Simulation summary

orthorhombic SrCu₂GeSe₄ (Ama2), substitutional cobalt on the copper site / HSE06 / ε(+/0) − E_v: 0.84 eV / E_c − ε(+/0): 0.86 eV
monoclinic Mg₄SnSe₆ (magnesium tin selenide) (Cc), magnesium vacancy, site 4a at 0.15 0.38 0.48 / r²SCAN+rVV10 with HSE06 band edges (remark: further charges may be stable) / ε(2+/+) − E_v: 0.63 eV / E_c − ε(2+/+): 2.05 eV / ε(−/2−) − E_v: 1.44 eV / E_c − ε(−/2−): 1.25 eV
low quartz (SiO₂), silicon vacancy adjacent to an oxygen vacancy / HSE06 / ε(0/−) − E_v: 3.80 eV / E_c − ε(0/−): 3.98 eV
Rb2Pt3S4 (Fmmm), Rb on Pt's site, site 8e at 0.25 0.25 0 / r²SCAN+rVV10 with HSE06 band edges (remark: further charges may be stable) / ε(0/−) − E_v: 0.64 eV / E_c − ε(0/−): 1.73 eV
α-SnO, substitutional sodium on the tin site adjacent to substitutional indium on the tin site / HSE06 / ε(0/2−) − E_v: 0.10 eV / E_c − ε(0/2−): 0.51 eV
kesterite Ag₂ZnSnTe₄, substitutional antimony on the tin site / r²SCAN+rVV10 with HSE06 band edges / ε(+/0) − E_v: 0.34 eV / E_c − ε(+/0): 0.54 eV / ε(0/−) − E_v: 0.80 eV / E_c − ε(0/−): 0.08 eV
HfZrO4 (Pc), Sc on Hf's site, an ordered alloy / r2SCAN / ε(0/−) − E_v: 0.09 eV
BaGeO3 (P212121), Al on Ge's site / r²SCAN with HSE06 band edges / ε(+/0) − E_v: 0.86 eV / E_c − ε(+/0): 4.63 eV / ε(0/−) − E_v: 1.66 eV / E_c − ε(0/−): 3.83 eV